Ta(110) (clean surface), C atom (in C2H5S; bonded to 3 H and C) of reacted EtSH (split into C2H5S (on Ta) and H (on Ta)), areal coverage of 0.81 per square nanometer | r2SCAN on r2SCAN+rVV10 geometries (remark: other products may be lower) | C Bader charge (ground state): -0.02 e | Bader charge of C with the core hole (hole charge included): -1.13 e | adsorbate's uptake of Bader electrons in response to core ionisation (overstates the charge transfer): 0.46
(2×2)-O_hcp/Ru(0001) at θ_O = 0.25, C atom (in C2H6N; bonded to 3 H and N; C-N 1.46 Å) of the adsorbed product of the step SiMe3(NMe2) → SiMe3* + NMe2*, areal coverage of 0.99 per square nanometer | r2SCAN on r2SCAN+rVV10 geometries (remark: the product may have lower forms) | C Bader charge (ground state): 0.30 e | Bader charge of C with the core hole (hole charge included): -0.77 e | adsorbate's uptake of Bader electrons in response to core ionisation (overstates the charge transfer): 0.55
(111) face of TiN with a full O adlayer, one-third H-capped, occupying the positions of the missing next N layer, C atom (in C3H9Si; bonded to 3 H and Si; one of 3 alike) of the adsorbed product of the step O-H* + SiMe3(NMe2) → O-SiMe3* + HNMe2, areal coverage of 1.08 per square nanometer | r2SCAN on r2SCAN+rVV10 geometries (remark: an idealized termination; the product may have lower forms; the hole is probably overscreened in this small cell) | Bader charge of C with the core hole (hole charge included): -1.44 e | adsorbate's uptake of Bader electrons in response to core ionisation (overstates the charge transfer): 0.23
(0001) face of beta-Si₃N₄ bearing 6.0 NH₂ and 6.0 NH species per square nanometre, C atom (in C2H7AlN; bonded to 3 H and C) of the adsorbed product of the step N-AlEt2* + NH3 → N-AlEt(NH2)* + C2H6 (earlier: AlEt3 monomer binds at N-H and loses Et as C2H6), areal coverage of 0.67 per square nanometer | r2SCAN on r2SCAN+rVV10 geometries (remark: the product may have lower forms) | C Bader charge (ground state): -0.04 e | Bader charge of C with the core hole (hole charge included): -1.08 e | adsorbate's uptake of Bader electrons in response to core ionisation (overstates the charge transfer): 0.11
α-cristobalite SiO2(101) with 4.9 single silanols per nm², C atom (in C4H15HfN2O3Si; bonded to 3 H and N; C-N 1.45 Å) of the adsorbed product of the step Hf-O-H* + SiH(NMe2)3 → Hf-O-SiH(NMe2)2* + HNMe2 (earlier: HfCl4 binds at O-H and loses Cl as HCl, then H2O replaces the grafted group's Cl with OH, releasing HCl (three times)), coverage 0.61 per nm² | r2SCAN on r2SCAN+rVV10 geometries (remark: the product may have lower forms) | C Bader charge (ground state): 0.40 e | Bader charge of C with the core hole (hole charge included): -0.76 e | adsorbate's uptake of Bader electrons in response to core ionisation (overstates the charge transfer): 0.05
H-covered Si(100)-p(2×1) with all dimers doubly occupied (one H per dimer Si), C atom (in C11H21O2; bonded to 3 H and C; one of 6 alike) of reacted 2,2,6,6-tetramethyl-3,5-heptanedione (enol) (turned into C11H21O2 (with H from the slab, on Si)), areal coverage of 0.42 per square nanometer | r2SCAN on r2SCAN+rVV10 geometries (remark: other products may be lower) | C Bader charge (ground state): 0.07 e | Bader charge of C with the core hole (hole charge included): -1.07 e | adsorbate's uptake of Bader electrons in response to core ionisation (overstates the charge transfer): 0.07 | max–min spread in initial-state C 1s chemical shifts among like atoms: 0.19 eV
a-HfO₂ with OH coverage of 6.7 nm⁻², C atom (in C5H9O2; bonded to 2 O and C) of reacted tBuCOOH (split into C5H9O2 (on Hf) and H (on O)), areal coverage of 0.84 per square nanometer | r2SCAN on r2SCAN+rVV10 geometries (remark: one small patch, and a learned potential made the glass; other products may be lower; less sure, as electrons probably drifted into a level that the hole pulls down) | Bader charge of C with the core hole (hole charge included): 0.45 e | adsorbate's uptake of Bader electrons in response to core ionisation (overstates the charge transfer): 0.20
clean (010)-oriented NiSi surface (Pnma convention, b shorter than a and c), C atom (bonded to 3 H and C; one of 2 alike) of intact adsorbed HNEt2, areal coverage of 0.89 per square nanometer | r2SCAN on r2SCAN+rVV10 geometries (remark: the thin slab distorts; the surface is metastable, as it has a lower form) | C Bader charge (ground state): 0.07 e | max–min spread in initial-state C 1s chemical shifts among like atoms: 0.07 eV